When BaCaZr8(PO4)12 (P-1) is calculated with r²SCAN, the number of electrons in occupied 2p states per O atom is 5.0 and the O 2p-band center vs. VBM (occupied states) is -2.56 eV. When Hf2Zr8MnSb5 (I422) is calculated with r²SCAN, the number of electrons in occupied 5s states per Sb atom is 1.4, the centre of gravity of the occupied Sb 5s states with respect to the Fermi energy is -10.41 eV, the number of electrons in occupied 5p states per Sb atom is 3.6 and the centre of gravity of the occupied Sb 5p states with respect to the Fermi energy is -3.82 eV. When triclinic C$_{26}$H$_{24}$CuN$_{6}$O$_{6}$ (P$\bar{1}$) is calculated with r2SCAN+rVV10, the number of electrons in occupied 2p states per C atom is 2.6, the C 2p-band center vs. VBM (occupied states) is -5.66 eV, the number of electrons in occupied 2p states per O atom is 4.7 and the O 2p-band center vs. VBM (occupied states) is -3.79 eV. We ran r²SCAN on CaIr4B4 (P42/nmc) and found that its number of electrons in occupied 5d states per Ir atom is 7.9, its centre of gravity of the occupied Ir 5d states with respect to the Fermi energy is -3.98 eV, its number of electrons in occupied 2p states per B atom is 2.6 and its centre of gravity of the occupied B 2p states with respect to the Fermi energy is -5.38 eV. When monoclinic AcGaHfO$_{5}$ (C2/c) is calculated with r²SCAN, the number of electrons in occupied 5f states per Ac atom is 0.4, the Ac 5f-band center vs. VBM (occupied states) is -1.72 eV, the number of electrons in occupied 5d states per Hf atom is 1.7, the Hf 5d-band center vs. VBM (occupied states) is -2.61 eV, the number of electrons in occupied 2p states per O atom is 4.9 and the O 2p-band center vs. VBM (occupied states) is -1.69 eV. We ran r2SCAN+rVV10 on orthorhombic Ba$_{2}$Ag$_{3}$Te$_{4}$ (Cmce) and found that its number of electrons in occupied 4d states per Ag atom is 9.9, its centre of gravity of the occupied Ag 4d states with respect to the Fermi energy is -4.56 eV, its number of electrons in occupied 5p states per Ba atom is 6.0, its centre of gravity of the occupied Ba 5p states with respect to the Fermi energy is -13.85 eV, its number of electrons in occupied 5s states per Te atom is 1.9 and its centre of gravity of the occupied Te 5s states with respect to the Fermi energy is -11.26 eV. We ran r2SCAN+rVV10 on monoclinic C$_{14}$H$_{8}$ClCrHgNO$_{3}$ (P2$_{1}$) and found that its number of electrons in occupied 2p states per N atom is 3.6, its N 2p-band center vs. VBM (occupied states) is -4.28 eV, its number of electrons in occupied 1s states per H atom is 0.7, its H 1s-band center vs. VBM (occupied states) is -6.56 eV, its number of electrons in occupied 3d states per Cr atom is 5.2 and its Cr 3d-band center vs. VBM (occupied states) is -1.33 eV. We ran r²SCAN on ScPd4 (Imma) and found that its number of electrons in occupied 3d states per Sc atom is 1.6, its centre of gravity of the occupied Sc 3d states with respect to the Fermi energy is -2.57 eV, its number of electrons in occupied 4d states per Pd atom is 9.3 and its centre of gravity of the occupied Pd 4d states with respect to the Fermi energy is -2.68 eV. We ran r²SCAN on cubic PdAsTe (P2$_{1}$3) and found that its number of electrons in occupied 4d states per Pd atom is 9.1, its centre of gravity of the occupied Pd 4d states with respect to the Fermi energy is -3.83 eV, its number of electrons in occupied 4s states per As atom is 1.8, its centre of gravity of the occupied As 4s states with respect to the Fermi energy is -11.07 eV, its number of electrons in occupied 4p states per As atom is 3.4 and its centre of gravity of the occupied As 4p states with respect to the Fermi energy is -3.68 eV. We ran r2SCAN+rVV10 on monoclinic C$_{6}$H$_{6}$ClN$_{3}$O$_{2}$ (Pc) and found that its number of electrons in occupied 2p states per C atom is 2.4, its C 2p-band center vs. VBM (occupied states) is -5.59 eV, its number of electrons in occupied 1s states per H atom is 0.6, its H 1s-band center vs. VBM (occupied states) is -5.94 eV, its number of electrons in occupied 2p states per O atom is 4.4 and its O 2p-band center vs. VBM (occupied states) is -3.80 eV. When Ag2IrF8 (C2/m) is calculated with r2SCAN+rVV10, the number of electrons in occupied 4d states per Ag atom is 9.5, the centre of gravity of the occupied Ag 4d states with respect to the Fermi energy is -2.12 eV, the number of electrons in occupied 5d states per Ir atom is 6.1, the centre of gravity of the occupied Ir 5d states with respect to the Fermi energy is -4.64 eV, the number of electrons in occupied 2p states per F atom is 5.5 and the centre of gravity of the occupied F 2p states with respect to the Fermi energy is -4.50 eV. We ran r2SCAN+rVV10 on monoclinic AgPbAsTe$_{3}$ (P2$_{1}$/m) and found that its number of electrons in occupied 4d states per Ag atom is 9.9, its Ag 4d-band center vs. VBM (occupied states) is -4.24 eV, its number of electrons in occupied 6s states per Pb atom is 1.9, its Pb 6s-band center vs. VBM (occupied states) is -7.84 eV, its number of electrons in occupied 6p states per Pb atom is 1.9 and its Pb 6p-band center vs. VBM (occupied states) is -3.38 eV.